Computed values

We ran PBEsol on the C interstitial in wurtzite ZnO (charge state +1, 1 unpaired electron) (remark: from a small supercell, whose images affect the defect strongly) and found that its d(C–O) to the closest O atom is 1.22 Å and its nearest-neighbor C–Zn distance (2 Zn atoms) is 2.01 Å.